Computed values

Calculations on B2CS in I-42d with r²SCAN yield an electron occupation of the 2p subshell per boron atom of 2.1, an electron occupation of the 2p subshell per carbon atom of 3.4, a barycentre of the filled part of the C 2p band referenced to the valence band edge E_v of -4.46 eV, an electron occupation of the 3p subshell per sulfur atom of 4.0 and a barycentre of the filled part of the S 3p band referenced to the valence band edge E_v of -5.99 eV.